amorphous InGaZnO_x (In/Ga/Zn molar ratio 2/1/1), O atom (bonded to 2 In, 1 Ga and 1 Zn; 2.38 Å from the defect) at an O vacancy holding one H (charge -1; as H on metal; the missing O was bonded to 1 In, 2 Ga and 1 Zn; nearest metals Ga at 1.6 Å, Ga at 1.6 Å, Zn at 2.1 Å, In at 2.1 Å and In at 3.7 Å); r2SCAN (remark: not checked against measurements; a learned potential made the glass; it may ionize in a larger cell; metals trap two of the electrons, and in HSE06 such forms are almost never as stable as charge +1; without the cell's charged background, about 0.2 eV higher per unit of positive charge; with the core hole its sign may differ); initial-state O 1s binding energy relative to the average for oxygen in the defect-free film: 0.38 eV; O 1s BE shift (initial state only, same atom, defective minus pristine): -0.12 eV
amorphous GaZnO_x (Ga/Zn = 1/2), O atom (bonded to 1 Ga and 2 Zn; 2.98 Å from the defect) (the higher in shift of 2 such) at an O vacancy with one H 4.0 Å away (charge -1; as H on metal; the missing O was bonded to 1 Ga and 2 Zn; the metals nearest to the vacant site are Zn at 1.4 Å, Zn at 1.7 Å, Ga at 2.1 Å, Ga at 3.1 Å and Zn at 3.2 Å); r2SCAN (remark: not checked against measurements; a learned potential made the glass; metals trap two of the electrons, and in HSE06 such forms are almost never as stable as charge +1; without the cell's charged background, about 0.2 eV higher per unit of positive charge; with the core hole its sign may differ); initial-state O 1s binding energy relative to the average for oxygen in the defect-free film: 0.14 eV; O 1s BE shift (initial state only, same atom, defective minus pristine): 0.17 eV
amorphous InGaO_x (In/Ga = 1/1), O atom (bonded to 2 In and 1 Ga; 2.80 Å from the defect) at interstitial H (charge -1; as H on metal; nearest metals Ga at 1.7 Å, In at 1.8 Å, Ga at 2.7 Å, In at 3.1 Å and Ga at 3.3 Å); r2SCAN (remark: not checked against measurements; a learned potential made the glass; usually not the lowest form at this charge; includes a lasting rearrangement of the glass; without the cell's charged background, about 0.2 eV higher per unit of positive charge; with the core hole its sign may differ); initial-state O 1s binding energy relative to the average for oxygen in the defect-free film: -0.26 eV; O 1s BE shift (initial state only, same atom, defective minus pristine): -0.09 eV
amorphous InZnO_x (In/Zn = 2/1), O atom (bonded to 2 In and 2 Zn; 3.27 Å from the defect) at interstitial H (charge -1; as H on metal; nearest metals Zn at 1.7 Å, In at 2.0 Å, Zn at 2.5 Å, In at 3.1 Å and In at 3.3 Å); r2SCAN (remark: not checked against measurements; a learned potential made the glass; usually not the lowest form at this charge; includes a lasting rearrangement of the glass; without the cell's charged background, about 0.2 eV higher per unit of positive charge; with the core hole its sign may differ); initial-state O 1s binding energy relative to the average for oxygen in the defect-free film: 0.14 eV; O 1s BE shift (initial state only, same atom, defective minus pristine): 0.14 eV
amorphous InGaZnO_x (In/Ga/Zn molar ratio 2/3/1), O atom (bonded to 1 In and 2 Ga; 2.94 Å from the defect) at interstitial H (charge -1; as a hydroxyl; nearest metals Zn at 2.4 Å, Ga at 2.6 Å, In at 2.7 Å, In at 2.8 Å and Ga at 3.0 Å); r2SCAN (remark: not checked against measurements; a learned potential made the glass; it may ionize in a larger cell; metals trap two of the electrons, and in HSE06 such forms are almost never as stable as charge +1; without the cell's charged background, about 0.2 eV higher per unit of positive charge; with the core hole its sign may differ); initial-state O 1s binding energy relative to the average for oxygen in the defect-free film: 0.06 eV; O 1s BE shift (initial state only, same atom, defective minus pristine): -0.21 eV
amorphous InGaZnO_x (In/Ga/Zn molar ratio 1/4/1), O atom (bonded to 1 In and 2 Ga; 3.44 Å from the defect) at interstitial H (charge -1; as a hydroxyl; nearest metals Ga at 2.5 Å, Ga at 2.7 Å, In at 2.7 Å, In at 2.7 Å and Zn at 2.8 Å); r2SCAN (remark: not checked against measurements; a learned potential made the glass; metals trap two of the electrons, and in HSE06 such forms are almost never as stable as charge +1; includes a lasting rearrangement of the glass; without the cell's charged background, about 0.2 eV higher per unit of positive charge; with the core hole its sign may differ); initial-state O 1s binding energy relative to the average for oxygen in the defect-free film: 0.33 eV; O 1s BE shift (initial state only, same atom, defective minus pristine): -0.55 eV
amorphous InZnO_x (In/Zn = 5/1), O atom (bonded to 3 In and 1 Zn; 2.83 Å from the defect) at interstitial H (charge -1; as H on metal; nearest metals Zn at 1.7 Å, In at 1.9 Å, In at 2.3 Å, In at 3.1 Å and In at 3.4 Å); r2SCAN (remark: not checked against measurements; a learned potential made the glass; usually not the lowest form at this charge; without the cell's charged background, about 0.2 eV higher per unit of positive charge; with the core hole its sign may differ); initial-state O 1s binding energy relative to the average for oxygen in the defect-free film: 0.24 eV; O 1s BE shift (initial state only, same atom, defective minus pristine): -0.06 eV
amorphous InGaO_x (In/Ga = 2/1), O atom (bonded to 2 In and 2 Ga; to 1 In and 2 Ga without the defect; 2.55 Å from the defect) at an O vacancy holding two H (charge 0; as two H on metals; the missing O was bonded to 2 In and 2 Ga; nearest metals Ga at 2.0 Å, Ga at 2.0 Å, In at 2.6 Å, In at 2.6 Å and Ga at 3.5 Å); r2SCAN (remark: not checked against measurements; a learned potential made the glass; with the core hole its sign may differ); initial-state O 1s binding energy relative to the average for oxygen in the defect-free film: 0.45 eV; O 1s BE shift (initial state only, same atom, defective minus pristine): 0.11 eV
amorphous InGaZnO_x (In/Ga/Zn molar ratio 5/1/6), O atom (bonded to 1 In, 1 Ga and 1 Zn; to 2 In, 1 Ga and 1 Zn without the defect; 3.69 Å from the defect) at interstitial H (charge -1; as a hydroxyl; nearest metals Zn at 2.6 Å, In at 2.7 Å, Ga at 2.8 Å, In at 2.9 Å and In at 2.9 Å); r2SCAN (remark: not checked against measurements; a learned potential made the glass; it may ionize in a larger cell; metals trap two of the electrons, and in HSE06 such forms are almost never as stable as charge +1; without the cell's charged background, about 0.2 eV higher per unit of positive charge; with the core hole its sign may differ); initial-state O 1s binding energy relative to the average for oxygen in the defect-free film: 0.00 eV; O 1s BE shift (initial state only, same atom, defective minus pristine): -0.12 eV
amorphous GaZnO_x (Ga/Zn = 1/1), O atom (bonded to 4 Zn; 3.21 Å from the defect) at interstitial H (charge -1; as a hydroxyl; nearest metals Zn at 2.5 Å, Zn at 2.6 Å, Zn at 3.0 Å, Ga at 3.0 Å and Zn at 3.2 Å); r2SCAN (remark: not checked against measurements; a learned potential made the glass; metals trap two of the electrons; without the cell's charged background, about 0.2 eV higher per unit of positive charge; with the core hole its sign may differ); initial-state O 1s binding energy relative to the average for oxygen in the defect-free film: -0.64 eV; O 1s BE shift (initial state only, same atom, defective minus pristine): -0.27 eV
amorphous Ga-Zn oxide (Ga:Zn = 1:5), O atom (bonded to 1 Ga and 2 Zn; 2.92 Å from the defect) at interstitial H (charge -1; as a hydroxyl; nearest metals Zn at 2.2 Å, Zn at 2.3 Å, Zn at 2.3 Å, Zn at 2.4 Å and Zn at 2.5 Å); r2SCAN (remark: not checked against measurements; a learned potential made the glass; it may ionize in a larger cell; metals trap two of the electrons, and in HSE06 such forms are almost never as stable as charge +1; without the cell's charged background, about 0.2 eV higher per unit of positive charge; with the core hole its sign may differ); initial-state O 1s binding energy relative to the average for oxygen in the defect-free film: -0.53 eV; O 1s BE shift (initial state only, same atom, defective minus pristine): -0.02 eV
amorphous InZnO_x (In/Zn = 1/3), O atom (bonded to 1 In and 3 Zn; 3.51 Å from the defect) at two interstitial H from a split H2 (charge 0; as one H on metal and a hydroxyl; the metals nearest to either H are Zn at 1.6 Å, Zn at 2.3 Å, Zn at 2.4 Å, Zn at 2.4 Å and Zn at 2.6 Å); r2SCAN (remark: not checked against measurements; a learned potential made the glass; with the core hole its sign may differ); initial-state O 1s binding energy relative to the average for oxygen in the defect-free film: 0.07 eV; O 1s BE shift (initial state only, same atom, defective minus pristine): -0.03 eV